InGaZnO4 in the amorphous state, In atom (neighbours O at 2.10, 2.11, 2.13, 2.16 and 2.35 Å; nearest metal Ga at 3.27 Å; 2.56 Å from the defect) at an O vacancy (charge +2; the missing O was bonded to 3 In and 1 Ga; nearest metals In at 2.2 Å, Ga at 2.4 Å, In at 2.4 Å, In at 2.6 Å and Ga at 3.4 Å) by LAK ΔSCF on r2SCAN geometries (remark: not checked against measurements; a learned potential made the glass; without the cell's charged background, about 0.2 eV higher per unit of positive charge) → core-level In 3d binding-energy shift (relative to its element's mean in the defect-free film) 0.77 eV
In2O3 in the amorphous state, In atom (neighbours O at 2.12, 2.15, 2.18, 2.21 and 2.26 Å; H at 1.91 Å; nearest metal In at 3.23 Å; 1.91 Å from the defect) at an O vacancy holding one H (charge +1; as H on metal; the missing O was bonded to 4 In; nearest metals In at 1.9 Å, In at 2.2 Å, In at 2.3 Å, In at 2.5 Å and In at 3.7 Å) by r2SCAN ΔSCF (remark: not checked against measurements; a learned potential made the glass; without the cell's charged background, about 0.2 eV higher per unit of positive charge) → core-level In 3d binding-energy shift (relative to its element's mean in the defect-free film) 0.04 eV
amorphous In-Ga-Zn oxide (In:Ga:Zn = 10:1:1), In atom (neighbours O at 2.10, 2.14, 2.18 and 2.27 Å; H at 1.90 Å; nearest metal In at 3.27 Å; 1.9 Å from the defect) at an O vacancy holding one H (charge +1; as H on metal; the missing O was bonded to 3 In; nearest metals In at 2.1 Å, In at 2.2 Å, In at 2.3 Å, In at 3.5 Å and In at 3.8 Å) by LAK ΔSCF on r2SCAN geometries (remark: not checked against measurements; a learned potential made the glass; without the cell's charged background, about 0.2 eV higher per unit of positive charge) → core-level In 3d binding-energy shift (relative to its element's mean in the defect-free film) 0.46 eV